DFT results

[PBEsol] Cr2Rh2C, film with its surfaces parallel to the (10-11) planes, slab thickness of about 9 Å, surface indexed in the ordered cell: density of states within about 0.2 eV of the Fermi level = 1.004 states/eV per atom, spin polarisation near the Fermi level = 9.25 %, largest spin moment on one atom = 1.200 μB
[r2SCAN] Zr2VSe6, neutral vanadium-on-zirconium antisite defect in a sheet, cell size N_atoms = 36: density of states within about 0.4 eV of the Fermi level = 0.373 states/eV per atom, spin polarisation near the Fermi level = 73.37 %, net spin moment of the cell = 5.447 μB, largest spin moment on one atom = 1.488 μB
[LAK] Y6As2P3Bi in C2 (remark: doubtful: it includes the strain energy of another functional's geometry): energy of mixing from Y6As5Bi and Y6P5Bi in the C2/m structure = 5.707 meV/atom
[optB86b-vdW] NiCo2Te4 in I4_1/amd, neutral vacant nickel site (Va_Ni), cell size N_atoms = 28: density of states within about 0.4 eV of the Fermi level = 0.489 states/eV per atom
[PET-OMat-S (machine-learned potential)] WRu2Al in P4/mmm: bulk modulus = 250 GPa
[r2SCAN+SOC] V4AuSiC2 in P-6m2, neutral Si-on-Au antisite, 32-atom cell, from the pure elements: formation energy = -0.06 eV
[r2SCAN+rVV10] ordered MoSe1.5Te0.5 in P3m1, neutral molybdenum-on-selenium antisite defect (Mo_Se) (site 2 of 3), cell size N_atoms = 24: mean outward shift of the defect site's first shell of neighbours = -0.114 Å, largest shift of a host atom = 0.117 Å
[MVS] WMo4Si3 in I4/mcm: calculated band gap = 0.00 eV
[r2SCAN+rVV10] CdGeTeO6 in P312, (11-20) surface, 10.1 Å film: ionization energy = 7.54 eV
[HSE06] (010) ordered Ta0.5Nb0.5W3 surface in Imm2, 6.7 Å slab (remark: doubtful: it includes the strain energy of another functional's geometry): surface energy = 3.66 J/m²
[r2SCAN+D3(BJ)] ordered MoS1.5Te0.5 in P-3m1, substitutional selenium on the tellurium site (Se_Te), 1 in every 6 substituted: lattice constant a = 3.244 Å, lattice constant c = 25.57 Å, mean distance from the doped site to its 3 nearest neighbours = 2.516 Å, change in volume per atom = -0.814 %
[HSE03] ordered Mg0.5Zn0.5Sn2O3, neutral zinc-on-tin antisite defect (Zn_Sn) (site 2 of 4) in a sheet, cell size N_atoms = 36 (remark: doubtful): ionization energy = 5.46 eV
[HSEsol] (100) MgLaRhGe2 surface in I-4m2, 10.4 Å slab (remark: doubtful: it includes the strain energy of another functional's geometry): surface energy = 1.51 J/m²
[PBEsol] cerium diphosphide in P2_1/c: lattice constant a = 4.004 Å, lattice constant b = 6.203 Å, lattice constant c = 9.888 Å, density = 5.719 g/cm³, mean distance to the nearest neighbour = 2.432 Å, β of the conventional cell = 107.2 °
[rev-vdW-DF2] (11-20) TaNb2WC4 surface in R3m, 6.3 Å slab (remark: doubtful: it includes the strain energy of another functional's geometry): surface energy = 3.33 J/m²
[AM05] La5ScAs2S in Cm (remark: doubtful: it includes the strain energy of another functional's geometry): formation energy = -1.04 eV per atom